formula  symmetry  case  theory  result
tetragonal Hf$_2$Si  I4/mcm  lead-for-hafnium substitution (Pb$_\text{Hf}$), 1-in-16 replacement  HSE06  density of states within about 0.4 eV of the Fermi level 0.332 states/eV per atom
tetragonal YScPd$_2$(1 1 0) slab  P4/mmm  t$_{film}$ = 7.1 Å  PBEsol  surface energy 1.18 J/m2
NaLiAg4Cl6  Cmmm  -  PBEsol  longitudinal speed of sound in a polycrystal 3.655 km/s; transverse speed of sound in a polycrystal 1.519 km/s; elastic Debye temperature 188.4 K
Au$_5$Zn$_2$Ga$_2$  -  (001) slab, thickness ≈ 10 Å, indices referred to the ordered cell, Pt substituted for the outermost Au  PBEsol  mean distance to the nearest neighbour 2.544 Å; height between the outermost atoms 8.602 Å; distance from a replaced site to the nearest atom of the rest of the film 2.438 Å
Ni8Au  I4/mmm  -  MACE-MPA-0 (machine-learned potential)  elastic constant C44 117.4 GPa; Poisson's ratio (Hill average) 0.311
rock-salt InAs  Fm-3m  neutral Au interstitial, 32-atom cell, As-rich  r2SCAN+SOC  formation energy 0.11 eV
hexagonal ordered InTe$_{0.5}$Se$_{0.5}$  P6$_3$mc  two-dimensional structure, 2L  LDA  mean electron effective mass 0.14 m_e
Ta3Cr2Mn  Cmmm  -  RPA@r2SCAN  energy of mixing from Cr5Mn and Ta5Mn in the Cmmm structure -108.6 meV/atom